{"compound": "amorphous In-Ga-Zn oxide (In:Ga:Zn = 1:4:1)", "system": "In atom (bonded to 5 O at 2.03 to 2.27 Å) (the lower in coupling of 2 such), defect-free, quenched sample 2", "method": "r2SCAN meta-GGA", "remark": "such values missed their lab check, which had only other elements; a learned potential made the glass", "¹¹⁵In C_Q [MHz]": -297, "asymmetry η_Q of the quadrupole coupling tensor": 0.80}
{"compound": "diamond cubic silicon", "system": "S–F complex (S_Si–F_i), charge +1, atom: Si with 1 S at 2.30 Å and 3 Si at 2.34 to 2.37 Å, 2.3 Å from the defect", "method": "r²SCAN ΔSCF", "remark": "such values missed their lab check; one k-point can split like atoms by about 0.3 eV; the frozen core may make Si's shifts 10 to 20% too large", "Si 2p core-level shift relative to the perfect crystal [eV]": 1.04, "initial-state Si 2p binding-energy shift with respect to the pristine crystal [eV]": 1.09, "core-hole screening component of the silicon 2p XPS chemical shift vs. the defect-free crystal [eV]": -0.05}
{"compound": "titanium aluminide (TiAl)", "space_group": "P4/mmm", "system": "freestanding 0.7-nm-thick (110)-oriented thin film, indices of the four-atom cell, 5 atomic layers, both faces Al-terminated, 300 K, current along [1-10]", "method": "r2SCAN meta-GGA", "remark": "not checked against measurements; magnetic here, unlike the bulk, perhaps spuriously; functionals differ widely on its moments", "width-normalised ballistic conductance for a chemical potential shift of -0.2 eV [G₀/nm]": 7.22, "width-normalised ballistic conductance for a chemical potential shift of -0.1 eV [G₀/nm]": 6.97, "width-normalised ballistic conductance for a chemical potential shift of +0.1 eV [G₀/nm]": 6.67, "width-normalised ballistic conductance for a chemical potential shift of +0.2 eV [G₀/nm]": 6.00}
{"compound": "AlSb", "space_group": "F-43m", "system": "O on Sb's site, charge -1, O relaxed off the site, no free-carrier scattering, 1e20 defects/cm³", "method": "HSE06 (partly with r²SCAN force constants) + T-matrix and Boltzmann transport", "remark": "the same calculation in r2SCAN missed its lab check on dopants that give free carriers; the defect's scattering is probably a little low", "lattice thermal conductivity at room temperature with a boundary scattering length of 20 nm [W/(m K)]": 3.53, "lattice thermal conductivity at room temperature with a boundary scattering length of 100 nm [W/(m K)]": 5.70, "lattice thermal conductivity at room temperature with a boundary scattering length of 1000 nm [W/(m K)]": 7.75}